DFT results

| Compound | Symmetry | System | Method | Mean a-axis lattice parameter in terms of the host cell [Å] |
|---|---|---|---|---|
| molybdenum (Mo) | #229 | ordered alloy with Re substituting for 1 of 16 Mo atoms, Mo15Re (Pm-3m), neutral cell | PBEsol | 3.128 |